Simulation summary

With r2SCAN+D3(BJ), we obtain for 2H-TaSe2 (P63/mmc) (remark: doubtful: a reported test of magnetic order or of stability may not show what is said of it) a density of states within about 0.4 eV of the Fermi level of 0.624 states/eV per atom. With r2SCAN+SOC, we obtain for tetragonal Ag9ZnAl2 (#123) a density of states within about 0.4 eV of the Fermi level of 0.280 states/eV per atom. With MS-B86bl, we obtain for the point defect Sn_Si (site 3 of 3) in 5H-CaAlSi (1 in 20) a density of states within about 0.4 eV of the Fermi level of 0.315 states/eV per atom. Calculations on rhombohedral Hf4Ti3N7 (#160) with r2SCAN+SOC yield a density of states within about 0.4 eV of the Fermi level of 0.353 states/eV per atom.